Calculations on LiCo₂Si in #225 with SCAN yield a mean density of states in a window of roughly ±0.2 eV centred on E_F of 0.342 states/eV per atom and an average electron speed at the Fermi level of 6.033 10⁵ m/s.
Calculations on Ag4S3O3 in P1 with TM (remark: doubtful: it includes the strain energy of another functional's geometry) yield a formation energy referenced to the Fdd2 phases of Ag₂O₃ and Ag₂S₃ of 50.38 meV per atom.